DFT results

According to DFT-r2SCAN, the Y-Pt-Ga compound Y2Pt2Ga in #15 has a formation energy from the elements of -1.20 eV atom⁻¹. At the DFT-r2SCAN level, the Cr-Ni-Zn compound CrNi12Zn3 in #123 shows a formation energy from the elements of -0.08 eV atom⁻¹. At the r2SCAN+U level, Sr3Cu2O4Cl2 in I4/mmm shows a formation energy from the elements of -2.26 eV atom⁻¹. According to r2SCAN+rVV10, BSe in #42 has a formation energy from the elements of -0.20 eV atom⁻¹. At the DFT-r2SCAN level, Ca4RhAu in C2/c shows a formation energy from the elements of -0.52 eV atom⁻¹. According to DFT-r2SCAN, ClInO4Sb2 in #123 has a formation energy from the elements of -1.50 eV atom⁻¹. According to DFT-r2SCAN, CdCr2S3Se in #44 has a formation energy from the elements of -0.96 eV atom⁻¹. At the r2SCAN+rVV10 level, Ge3SSe3Y8 in #166 shows a formation energy from the elements of -1.60 eV atom⁻¹. At the r2SCAN+rVV10 level, C36H16F10O2 in #2 shows a formation energy from the elements of -0.38 eV atom⁻¹. At the r2SCAN+rVV10 level, O2Rb2S2U in #12 shows a formation energy from the elements of -2.31 eV atom⁻¹. According to DFT-r2SCAN, the Fe-Rh-Ir compound Fe3Rh2Ir3 in #47 has a formation energy from the elements of -0.11 eV atom⁻¹. According to DFT-r2SCAN, the Ca-Ag-Au compound Ca2Ag3Au in #8 has a formation energy from the elements of -0.42 eV atom⁻¹. According to DFT-r2SCAN, La2YAg6 in P6/mmm has a formation energy from the elements of -0.27 eV atom⁻¹. At the r2SCAN+rVV10 level, NpHfSe4 (neptunium hafnium selenide) in #74 shows a formation energy from the elements of -1.52 eV atom⁻¹. According to DFT-r2SCAN, Cu3MnCr8Se16 (copper manganese chromium selenide) in #160 has a formation energy from the elements of -0.76 eV atom⁻¹. At the r2SCAN+rVV10 level, CsLi2BaCl5 (cesium lithium barium chloride) in #123 shows a formation energy from the elements of -2.47 eV atom⁻¹. According to DFT-r2SCAN, the Nb-Pd-Au compound NbPd4Au3 in #139 has a formation energy from the elements of -0.25 eV atom⁻¹. At the DFT-r2SCAN level, the Zr-Cu-Ga compound Zr6CuGa2 in #189 shows a formation energy from the elements of -0.36 eV atom⁻¹. According to r2SCAN+U+rVV10, CuMn5Br12 (copper manganese bromide) in #12 has a formation energy from the elements of -1.10 eV atom⁻¹. At the r2SCAN+rVV10 level, Ba2ScSnSe5 in Cmc21 shows a formation energy from the elements of -1.72 eV atom⁻¹. According to DFT-r2SCAN, ordered Hf1.5Ti1.5Al in #47 has a formation energy from the elements of -0.24 eV atom⁻¹. According to r2SCAN+rVV10, AuGe2S2 in #12 has a formation energy from the elements of -0.19 eV atom⁻¹. According to DFT-r2SCAN, B2CNdNi2 in #139 has a formation energy from the elements of -0.49 eV atom⁻¹. According to r2SCAN+U, LiCrVO4 in Imma has a formation energy from the elements of -2.44 eV atom⁻¹. According to DFT-r2SCAN, Li3Nd2(BO3)3 in P21/c has a formation energy from the elements of -2.94 eV atom⁻¹. At the r2SCAN+rVV10 level, C17H15BrN2O3 in #2 shows a formation energy from the elements of -0.12 eV atom⁻¹. According to r2SCAN+U+rVV10, V3SI3Br4 in Cm has a formation energy from the elements of -0.83 eV atom⁻¹. According to r2SCAN+rVV10, GeTe3Zr3 in #214 has a formation energy from the elements of -1.05 eV atom⁻¹. According to DFT-r2SCAN, ordered La5Sn1.5Ge1.5 in #189 has a formation energy from the elements of -0.81 eV atom⁻¹. At the DFT-r2SCAN level, Pd8Au2Se (palladium gold selenide) in #44 shows a formation energy from the elements of -0.08 eV atom⁻¹. Measurements on CeNi5 (P6/mmm) find a formation enthalpy of -199 kJ/mol, or -0.344 eV/atom (CaCu5 type). At the DFT-r2SCAN level, the Ce-Ni compound CeNi5 in #191 shows a formation energy from the elements of -0.30 eV atom⁻¹. At the DFT-r2SCAN level, MgNi5P (magnesium nickel phosphide) in #123 shows a formation energy from the elements of -0.30 eV atom⁻¹.